rev-vdW-DF2 predicts that the reaction Sc(Me-amd)3* + H* → Sc(Me-amd)2* + HMe-amd* on Sc/Si-terminated ScSi(010) (axes c < a < b) (HMe-amd: N,N'-dimethylacetamidine, Me-amd: N,N'-dimethylacetamidinate) (remark: the saddle is only one stage's, and another may be higher; DFT didn't follow the whole path) has a Sc-N distance in the transition state (breaking bond) of 2.26 Å, a N-H distance in the transition state (forming bond) of 1.37 Å, a magnitude of the transition state's imaginary frequency (rigid slab) of 1061 cm-1, a net Bader charge on the adsorbate in the transition state of -1.01 e and a zero-point correction to the forward barrier of -0.03 eV.